B replacing Si adjacent to the Na interstitial in low quartz (silicon(IV) oxide) (charge +1, spin 1/2, about C1 symmetry, nucleus: Na with 6 O at 2.20 to 2.62 Å, part of the defect, 2.26 Å from the atom with the most spin) was studied in HSE06 (remark: not fully relaxed; the isotropic part lacks core polarization), where its isotropic ²³Na hyperfine coupling a equals -4.80 MHz and its axial ²³Na hyperfine coupling b (A∥ = a + 2b) equals 0.97 MHz.